Rh3NiZn4 (P4/mmm, No. 123)
functional: TM
DOS within ~0.4 eV of E_F: 0.608 states/eV per atom

Ni2GeS4 (Fd-3m, No. 227)
functional: PET-OMat-S (machine-learned potential)
cell volume per atom: 17.2 Å^3/atom

CoPdSi(100) surface (P4/nmm, No. 129), 7.0 Å slab
functional: PET-OMat-S (machine-learned potential)
surface energy: 1.84 J/m2

Nb3S4 (P6_3/m, No. 176)
functional: TM
DOS within ~0.4 eV of E_F: 0.446 states/eV per atom

CuSn2 (Pnma), (001) surface, 5.9 Å film
functional: r2SCAN+SOC
computed VBM–CBM gap: 0.00 eV

Gd2S3-type scandium oxide
functional: HISS
computed VBM–CBM gap: 4.86 eV
experiment: Sc2O3 (bixbyite, Ia-3): band gap 6.3 eV

Zr3TaSe8 (R-3m), sheet, 1 layer
functional: rVV10
E_vac − E_F: 5.13 eV

δ′-niobium nitride (P6_3/mmc, No. 194), lead dopant on a niobium site, sublattice concentration 1/18
functional: hybrid DFT (HSE06)
DOS within ~0.4 eV of E_F: 0.183 states/eV per atom

Be2Zn5S4Se3 (R3m, No. 160), antimony dopant on a selenium site (site 1 of 3), sublattice concentration 1/9
functional: DFT (r2SCAN)
computed largest E_g near the Fermi energy: 1.545 eV
computed HOMO-LUMO gap: 0.000 eV

InGa5P3As3 (Pmm2, No. 25), tin dopant on an arsenic site (site 1 of 2), sublattice concentration 1/6
functional: PBEsol+D3(BJ)
remark: doubtful: it includes the strain energy of another functional's geometry
substitution energy E_sub: 1.42 eV

Be12W (I4/mmm, No. 139), neutral beryllium-on-tungsten antisite defect, periodic cell with 52 atoms
functional: hybrid DFT (HSE06)
DOS within ~0.4 eV of E_F: 0.111 states/eV per atom

Ni2Cu7 (P-62m, No. 189), neutral vacant copper site (11-fold site), periodic cell with 27 atoms
functional: DFT (PBEsol)
DOS within ~0.4 eV of E_F: 0.714 states/eV per atom

Nb6PtGa(100) surface (I4/mmm, No. 139), 11.9 Å slab
functional: DFT (r2SCAN)
surface energy: 2.10 J/m2

Pt2PdTe6(10-10) surface (P-31m, No. 162), 12.1 Å slab
functional: DFT (PBEsol)
DOS within ~0.2 eV of E_F: 0.486 states/eV per atom

LaGe (Cmcm), (100) surface, 9.1 Å film
functional: DFT (r2SCAN)
E_vac − E_F: 3.11 eV

LaNiAuSn2 (Cmme), As substituting for Sn (5-fold site), 1 in 12
functional: DFT (PBEsol)
substitution energy E_sub: -0.17 eV